one-shot HSE06 on r2SCAN+rVV10 orbitals and geometries gives an isolated slab with 5 metal-atom layers built from bulk antipolar Pbca Hf$_{0.5}$Zr$_{0.5}$O$_{2}$ in the (001) orientation (pristine surface, alternating planes of hafnium and zirconium, indexed using lattice parameters 10.0, 5.2 and 5.1 Å) (remark: not checked against measurements; the k-mesh can miss a band edge) an electron affinity E$_{vac}$ − E$_{C}$ (bulk E$_{C}$, avg. of both faces) of 2.32 eV.